First-principles data

Formula  Space group  System  measured  Method  Remark  Result
cubic ThHO  F-43m, #216  -  -  r²SCAN  -  formation energy per atom -2.22 eV atom⁻¹
HfRuP  P-62m  spin-orbit: if heavy  -  Eliashberg theory (on r2SCAN's linear response, with PBEsol's spin-orbit correction)  -  T<sub>c</sub> (iso. Eliashberg, r2SCAN, incl. any SOC correction) 16.2 K; anisotropic Eliashberg T<sub>c</sub> (r2SCAN, with any spin-orbit correction) 17.5 K; r2SCAN electron-phonon coupling constant λ including any spin-orbit correction 1.51; r2SCAN logarithmically averaged phonon energy ħω_log, with the spin-orbit coupling correction if any 12.8 meV; Sommerfeld coefficient γ (r2SCAN, SOC-corrected where applicable) 12.82 mJ/(mol K²); London magnetic penetration depth of the defect-free crystal (r2SCAN plus any SOC correction) 104 nm
tetragonal SnSbAs  P4/nmm, #129  -  -  r2SCAN+rVV10  -  net spin moment 0.00 Bohr magnetons per atom
tetragonal MgIrH<sub>2</sub>  P4/mmm, #123  -  -  PBEsol  -  cell volume per atom 9.3 Å³ per atom
orthorhombic La<sub>2</sub>ThSi<sub>6</sub>CN<sub>10</sub>  Cmm2, #35  -  -  HSE06  -  calculated minimum vertical gap between the valence and conduction bands 2.87 eV
rhombohedral ZrSnTe<sub>3</sub>  R-3, #148  -  -  phonons at Γ and the response to a field (r2SCAN+rVV10)  -  DC dielectric constant specified in the AMSET settings 58.5; effective polar-optical-phonon (POP) energy 19 meV
hexagonal AgCl  P6<sub>3</sub>/mmc, #194  -  AgCl (Fm-3m): cohesive energy 127 kcal/mol; AgCl (NaCl type, Fm-3m): density 5.57 g/cm³  r²SCAN  -  ρ<sub>calc</sub> 5.56 g/cm³; energy relative to the most stable decomposition products -47 meV per atom; cohesive energy E<sub>c</sub> 2.72 eV atom⁻¹
rhombohedral Ba<sub>4</sub>YN<sub>3</sub>  R-3m, #166  -  -  r²SCAN  -  cell volume per atom 28.4 Å³ per atom
trigonal Ga<sub>2</sub>OF<sub>4</sub>(01-14) surface  P-3c1, #165  -  -  r²SCAN  -  E<sub>surf</sub> 0.79 J/m²
CoGeO3  C2/c  -  -  r2SCAN+U  -  net spin moment 0.00 Bohr magnetons per atom
orthorhombic TaWCN(102) surface  Pmm2, #25  -  -  r²SCAN  -  E<sub>surf</sub> 3.50 J/m²
orthorhombic Rb<sub>5</sub>SnP<sub>3</sub>  Pnma, #62  -  -  r²SCAN  -  net spin moment 0.00 Bohr magnetons per atom
orthorhombic Mo<sub>19</sub>Si<sub>5</sub>  Pmmm, #47  -  -  r²SCAN  -  cell volume per atom 14.8 Å³ per atom
monoclinic GdLuO<sub>3</sub>  C2, #5  -  -  r²SCAN  -  ρ<sub>calc</sub> 8.53 g/cm³; energy relative to the most stable decomposition products 11 meV per atom; cohesive energy E<sub>c</sub> 7.15 eV atom⁻¹
SrBi2Ta2O9  I4/mmm  -  SrBi2Ta2O9 (Cmc21): band gap 3.94 eV (photoconductivity)  HSE06  -  calculated band-gap energy 3.59 eV
monoclinic Ba<sub>5</sub>B<sub>4</sub>O<sub>10</sub>F<sub>2</sub>  C2/c, #15  -  -  r²SCAN  -  formation energy per atom -3.16 eV atom⁻¹
monoclinic Cd<sub>3</sub>Ga<sub>2</sub>Si<sub>2</sub>As<sub>2</sub>P<sub>2</sub>S<sub>4</sub>  Pc, #7  -  -  r²SCAN  -  net spin moment 0.00 Bohr magnetons per atom
ZnAlGeN3  C222  (130) surface  -  r²SCAN  may be polar  E<sub>surf</sub> 2.40 J/m²
trigonal Si<sub>19</sub>As<sub>6</sub>H<sub>6</sub>F<sub>4</sub>  P3, #143  -  -  r²SCAN  -  cell volume per atom 19.9 Å³ per atom
beta′-MoO3  P21/c  -  -  HSE06  -  Δn at 193 nm (HSE06 bands) 0.837; index of refraction at λ = 193 nm (HSE06) 1.73
Ag2Zn2GeSiTe6  P21  -  -  r²SCAN  -  formation energy per atom -0.22 eV atom⁻¹
orthorhombic ScMgB<sub>4</sub>  Pmma, #51  -  -  r²SCAN  -  bulk modulus K 175 GPa
orthorhombic Cs<sub>4</sub>SnO<sub>4</sub>  Fddd, #70  -  -  r²SCAN  -  ρ<sub>calc</sub> 4.99 g/cm³; cohesive energy E<sub>c</sub> 3.55 eV atom⁻¹
tetragonal BaN<sub>4</sub>  P4<sub>2</sub>/mnm, #136  -  -  r²SCAN  the magnetic order is undecided  net spin moment 0.00 Bohr magnetons per atom